DFT results

r2SCAN+SOC run on Sc₃GeTe₂ (space group Fddd) finished: density of states within about 0.4 eV of the Fermi level = 0.423 states/eV per atom
DFT-PBEsol run on Sc4BBi2 (space group I4/mmm), (001) surface, 7.5 Å film finished: work function = 3.02 eV
N12 run on Zr-Ni-Al compound ZrNi₅Al₄ (space group P4/mmm), (110) surface plane, 8.2 Å film finished: density of states within about 0.2 eV of the Fermi level = 0.690 states/eV per atom
LDA+SOC run on Hf2N (space group Pnnm) (remark: doubtful: it includes the strain energy of another functional's geometry) finished: energy of formation = -1.47 eV/atom
DFT-HSE06 run on Mg₂Zn₃S₄Se (010) (space group Cm), 7.8 Å film finished: ionization energy = 6.83 eV
DFT-PBEsol run on Co-Ag-Cu compound Co₆AgCu₇ (space group Amm2), aluminum-on-cobalt substitution (Al(Co)) (site 6 of 6), 8.33% Al finished: density of states within about 0.4 eV of the Fermi level = 0.825 states/eV per atom, spin polarisation near the Fermi level = -52.41 %, net spin moment of the cell = 16.08 μB, largest spin moment on one atom = 1.567 μB
DFT-r2SCAN run on Y-Hf-Ir compound Y₂Hf₂Ir₃ (space group R3̄m), (101̄1) surface plane, 3.9 Å film finished: mean distance to the nearest neighbour = 2.610 Å, distance between the film's outermost nuclei = 2.942 Å, shortest distance between two atoms = 2.522 Å
DFT-HSE06 run on HfTiMo₂W₂O₁₈ (space group I4mm) (remark: doubtful: the cells may be in different spin or electronic states, so their differences needn't come from the stated change) finished: volume = 14.5 Å³/atom
HSE12s run on Y2GeCl2 (space group R-3m), sheet, 1 layer finished: electron affinity = 3.97 eV
SCAN run on RaAg₂SnS₄ (radium silver tin sulfide) (space group I222) finished: hole mass (harmonic mean over directions) = 0.508 m_e
DFT-PBEsol run on Hf-Ti-Pd-Al compound HfTiPd₄Al₂ (space group P6̄m2), (112̄0) surface plane, 8.4 Å film finished: surface energy = 1.93 J/m2
r2SCAN+rVV10 run on Mg₂CdZnO₄ (magnesium cadmium zinc oxide) (space group P4/mmm), neutral vacancy on the zinc sublattice (V(Zn)), 32-atom cell (remark: doubtful: the moment doesn't fit the electron count, so bands are partly filled on this k-mesh) finished: net spin moment of the cell = 1.768 μB, largest spin moment on one atom = 0.178 μB